Simulation summary

compound & space group & functional & remark & result \\
\hline
HgHf2Ti & P4/mmm & r2SCAN meta-GGA & - & formation energy -0.07 eV/atom \\
In6N3PAs2 & P31m & r2SCAN meta-GGA & without LO-TO splitting & top zone-centre optical mode 498 cm^-1 \\